RuCuAl (space group Cmmm); r2SCAN meta-GGA; average Ru Bader charge -1.82 e; average Cu Bader charge -0.17 e; average Al Bader charge 1.99 e
Sr4PdCu3 (space group Pmm2, #25); r2SCAN meta-GGA; average Sr Bader charge 1.24 e; average Pd Bader charge -1.55 e; average Cu Bader charge -1.14 e
Ba2PtZn3Ge4 (space group P-4m2, #115); r2SCAN meta-GGA; average Ba Bader charge 1.24 e; average Pt Bader charge -0.97 e; average Zn Bader charge 0.08 e; average Ge Bader charge -0.44 e
FeCo5Pt12 (space group Cmmm); r2SCAN meta-GGA; average Fe Bader charge 0.95 e; average Co Bader charge 0.64 e; average Pt Bader charge -0.35 e
NaCdAlCl6 (space group P312); r2SCAN+rVV10; average Na Bader charge 0.89 e; average Cd Bader charge 1.23 e; average Al Bader charge 2.47 e; average Cl Bader charge -0.77 e
K2MgI2Br2 (space group C2/m); r2SCAN+rVV10; average K Bader charge 0.84 e; average Mg Bader charge 1.70 e; average I Bader charge -0.84 e; average Br Bader charge -0.85 e
SrYGa (space group Cmcm, #63); r2SCAN meta-GGA; average Sr Bader charge 0.79 e; average Y Bader charge 0.86 e; average Ga Bader charge -1.66 e
YCu2 (space group Imma, #74); r2SCAN meta-GGA; average Y Bader charge 1.63 e; average Cu Bader charge -0.81 e
CdZn(SeCN)4 (space group I-4); r2SCAN meta-GGA; average Cd Bader charge 0.83 e; average Zn Bader charge 1.40 e; average C Bader charge 0.80 e; average N Bader charge -1.42 e; average Se Bader charge 0.06 e
C10H13N3O3 (space group P2_1, #4); r2SCAN+rVV10; average C Bader charge 0.33 e; average H Bader charge 0.10 e; average O Bader charge -0.78 e; average N Bader charge -0.77 e
Sr3Pt8Ag (space group R3m, #160); r2SCAN meta-GGA; average Sr Bader charge 1.39 e; average Pt Bader charge -0.55 e; average Ag Bader charge 0.21 e
KNaCuF6 (space group P312, #149); r2SCAN meta-GGA; average K Bader charge 0.93 e; average Na Bader charge 0.91 e; average Cu Bader charge 1.84 e; average F Bader charge -0.61 e
Ti3FeRh2 (space group Cmmm); r2SCAN meta-GGA; average Ti Bader charge 1.37 e; average Fe Bader charge -1.01 e; average Rh Bader charge -1.55 e
NaLaNiWO6 (space group P21/m); r2SCAN+U; average Na Bader charge 0.90 e; average La Bader charge 2.18 e; average Ni Bader charge 1.39 e; average W Bader charge 3.15 e; average O Bader charge -1.27 e
Tl2RhBr6 (space group Fm-3m, #225); r2SCAN+rVV10; average Tl Bader charge 0.75 e; average Rh Bader charge 0.81 e; average Br Bader charge -0.38 e
BaHgGa2Br8 (space group R-3, #148); r2SCAN+rVV10; average Ba Bader charge 1.61 e; average Hg Bader charge 0.00 e; average Ga Bader charge 1.42 e; average Br Bader charge -0.56 e
LaPd2Al (space group P6_3/mmc, #194); r2SCAN meta-GGA; average La Bader charge 1.55 e; average Pd Bader charge -1.46 e; average Al Bader charge 1.37 e
Mg3NbRh4 (space group Pmmm, #47); r2SCAN meta-GGA; average Mg Bader charge 1.59 e; average Nb Bader charge 1.34 e; average Rh Bader charge -1.53 e
MnFe3Nb8O24 (space group P1); r2SCAN+U; average Mn Bader charge 1.63 e; average Fe Bader charge 1.56 e; average Nb Bader charge 2.84 e; average O Bader charge -1.21 e
In2PaBr4Cl2 (space group C2/m, #12); r2SCAN+rVV10; average In Bader charge 0.78 e; average Pa Bader charge 2.36 e; average Br Bader charge -0.64 e; average Cl Bader charge -0.69 e
RbNiSbF6 (space group P3, #143); r2SCAN+U; average Rb Bader charge 0.93 e; average Ni Bader charge 1.48 e; average Sb Bader charge 2.24 e; average F Bader charge -0.77 e
Zr2CoSn2 (space group C2/m, #12); r2SCAN meta-GGA; average Zr Bader charge 1.36 e; average Co Bader charge -0.96 e; average Sn Bader charge -0.88 e
AuO (space group I4_1/a, #88); r2SCAN meta-GGA; average Au Bader charge 0.86 e; average O Bader charge -0.86 e
VNi6Zn5 (space group Cmmm, #65); r2SCAN meta-GGA; average V Bader charge 1.09 e; average Ni Bader charge -0.35 e; average Zn Bader charge 0.21 e
Ag9Zn2Ga (space group P4/mmm); r2SCAN meta-GGA; average Ag Bader charge -0.10 e; average Zn Bader charge 0.33 e; average Ga Bader charge 0.26 e
K3Cr3TaSe8 (space group R-3m, #166); r2SCAN+rVV10; average K Bader charge 0.79 e; average Cr Bader charge 1.27 e; average Ta Bader charge 1.88 e; average Se Bader charge -1.01 e
NbCo2Ru (space group P4/mmm, #123); r2SCAN meta-GGA; average Nb Bader charge 1.21 e; average Co Bader charge -0.26 e; average Ru Bader charge -0.70 e
PbUO4 (space group Pbcm); r2SCAN meta-GGA; average Pb Bader charge 1.49 e; average U Bader charge 3.00 e; average O Bader charge -1.12 e
PdAuZn (space group I4mm, #107); r2SCAN meta-GGA; average Pd Bader charge -0.23 e; average Au Bader charge -0.35 e; average Zn Bader charge 0.59 e
Sr2Ir4Sn3Bi (space group P-4m2, #115); r2SCAN meta-GGA; average Sr Bader charge 1.44 e; average Ir Bader charge -1.20 e; average Sn Bader charge 0.52 e; average Bi Bader charge 0.35 e
PtGeTe (space group Pmn2_1, #31); r2SCAN meta-GGA; average Pt Bader charge -0.67 e; average Ge Bader charge 0.59 e; average Te Bader charge 0.08 e
Zr3Ta (space group Pmmn, #59); r2SCAN meta-GGA; average Zr Bader charge 0.58 e; average Ta Bader charge -1.75 e